- Cr1 Ge3 Ni12 (P4/mmm, #123): DFT-r2SCAN germanium 4p occupation number per atom 3.1, Ge 4p-band center vs. EF (occupied states) -4.99 eV
- Ag1 Ba2 N1 Pt1 (P4/mmm, #123): r²SCAN+rVV10 mean Ba Bader volume 26.5 Å3, mean Pt Bader volume 27.6 Å3, mean Ag Bader volume 33.4 Å3, mean N Bader volume 12.5 Å3
- Br8 Rb2 Sn3 (C2/m, #12): r²SCAN+rVV10 E(VB) − E(VB−1) 0.01 eV
- C₁₆H₁₂CdN₆S₄ (P2₁/c, #14): r²SCAN+rVV10 elastic shear modulus 6.5 GPa, Young's modulus of elasticity 17.0 GPa, Poisson's ratio 0.31, calculated density 1.82 g/cm^3, K 14.9 GPa, A^U 1.0